Calculations on V_Ge^{0} in tetragonal La6SnGe (space group P4/mmm, tetragonal) (32-atom cell) with r²SCAN yield a N(E) within ~0.4 eV of EF of 1.180 states/eV per atom.
With MACE-MPA-0+D3(BJ) (machine-learned potential), we obtain for Br_Te in monoclinic Cd3SSeTe (space group Cc, monoclinic) (1 in 6) a substitution energy E_sub of -0.61 eV.